Calculated properties

RPBE//rev-vdW-DF2 run on dissociation of adsorbed H2 into 2 adsorbed H atoms on Ir(111) (remark: not checked against measurements) finished: reaction energy with each species adsorbed separately = -0.77 eV
r2SCAN+rVV10 run on methylated amorphous SiO2 with 2.8 Si-CH3/nm² and 1.4 OH/nm² (model of SiOCH), reaction O-[C3H9Si]* + Ru(EtCp)(NC4H4) → O-Ru(NC4H4)* + [C3H9Si]EtCp (Ru(EtCp)(NC4H4) = (ethylcyclopentadienyl)(pyrrolyl)ruthenium) at a full inhibitor layer of (dimethylamino)trimethylsilane (bound by SiMe3(NMe2) + H* → SiC3H9* + C2H7N; 0.7 per nm²), 1.45 nm² supercell (remark: not checked against measurements; one patch of a glass that a learned potential made; the slab may have a lower form) finished: ΔE, separated reactants → adsorbed products = 2.23 eV, ΔEr for non-interacting reactants going to non-interacting products = 3.62 eV
RPBE//rev-vdW-DF2 run on the reaction MoOBr4* → MoOBr3* + Br* on Mo(321) (remark: this method puts whole depositions too far uphill) finished: reaction energy with each species adsorbed separately = -2.42 eV
r2SCAN+rVV10 run on bare Ru(0001), reaction TiCl4 → TiCl3* + Cl* at a full inhibitor layer of aniline (bound by aniline → C6H6N* + ½ H2; 1.9 per nm²), less one molecule per cell,, 1.57 nm² cell (remark: not checked against measurements; other bonds change too) finished: ΔE, separated reactants → adsorbed products = -3.65 eV
rev-vdW-DF2 on r2SCAN+rVV10 geometries run on amorphous Si4O5N2, reaction Si-N + NH3 → Si-NH2 + H-N of one molecule with one Si-N bond, at one 1.71 Å bond picked as typical, with the attacked Si bonded to 1 O and 3 N, and the leaving N to 3 Si at angles of 113° and 119° to the bond (remark: the same calculation in r2SCAN+rVV10 missed its lab check on reaction energies; a learned potential made the glass; the attacked bond doesn't fully break) finished: ΔE_rxn (vs. free molecule + empty glass, negative = favourable) = 1.67 eV
rev-vdW-DF2 run on step from cyclo[C(CH2CH3)(O)CHCHCHCH]* and O* (initial state) to cyclo[C(CH2CH3)(O)CHCCHCH]* and OH* (final state) on the Rh(211) facet (remark: not checked against measurements) finished: reaction energy with each species adsorbed separately = 0.09 eV
r2SCAN on r2SCAN+rVV10 geometries run on vitreous MgSiO3, reaction Si-O + HF → Si-F + H-O of one molecule with one Si-O bond, at one typical 1.61 Å bond of the attacked SiO4 unit, leaving O shared by 2 Si and 1 Mg, its other bonds at 126° and 130° to this one (remark: the same calculation in r2SCAN+rVV10 missed its lab check on reaction energies; a learned potential made the glass; other bonds change too; the search is unsure in glasses with a metal; the attacked bond doesn't fully break) finished: ΔE_rxn (vs. free molecule + empty glass, negative = favourable) = 0.21 eV
rev-vdW-DF2 run on the reaction AlH(CH3)Br* → Al(CH3)Br* + H* on Al-terminated γ-TiAl(110) (remark: this method puts whole depositions too far uphill) finished: reaction energy with each species adsorbed separately = -0.51 eV